First-principles data

Compound  Space group  Case  Method  Remark  Surface energy [J/m²]
scandium platinum copper germanide Sc₃Pt₃CuGe₂  P6̄2m  (101̄0)-oriented surface, 22.7 Å film  r²SCAN  -  1.80
lanthanum ruthenium iridium boride LaRuIrB₂  I4̄m2  (100)-oriented surface, 5.9 Å film  PET-OMat-S (machine-learned potential)  -  2.00
scandium hafnium boride Sc₂HfB₆  P6/mmm  (101̄0)-oriented surface, 9.4 Å film  r2SCAN+SOC  doubtful: it includes the strain energy of another functional's geometry  3.14
mercury tin sulfide HgSnS  P3m1  (112̄0)-oriented surface, 3.9 Å film  HSE12  doubtful: it includes the strain energy of another functional's geometry  0.13